Calculated properties

* Mo(CH2CHCH2)4 + Zn(C2H5)2 → Mo(CH2CHCH2)3(C2H5) + Zn(CH2CHCH2)(C2H5) (gas-phase ligand exchange): ωB97M-V on a saddle from the learned potential OrbMol-v2 (remark: not checked against measurements; DFT didn't confirm this saddle) Eel(TS) − ΣE_el(isolated reactants) for the singlet path 112.2 kJ/mol
* MoO2(C2H5)Cl + Zn(C2H5)2 → MoO2(C2H5)2 + Zn(C2H5)Cl (gas-phase ligand exchange): PBE0-D3(BJ) on a saddle from the learned potential OrbMol-v2 (remark: not checked against measurements; DFT didn't confirm this saddle) Eel(TS) − ΣE_el(isolated reactants) for the singlet path -21.6 kJ/mol
* gas-phase oxidative addition of HCl to Cu(acac) to give CuH(acac)Cl, acac: acetylacetonate: PW6B95-D3(BJ) on a saddle from the learned potential OrbMol-v2 (remark: not checked against measurements; DFT didn't confirm this saddle) transition-state electronic energy relative to the separated reactants, triplet path 173.6 kJ/mol
* the gas-phase oxidative addition NbHCp2 + SiH4 → NbH2(SiH3)Cp2: r2SCAN-D4 on a saddle from the learned potential OrbMol-v2 (remark: not checked against measurements; DFT didn't confirm this saddle) transition-state electronic energy relative to the separated reactants, triplet path, step 1 of 2 90.6 kJ/mol, transition-state electronic energy relative to the separated reactants, triplet path, step 2 of 2 105.8 kJ/mol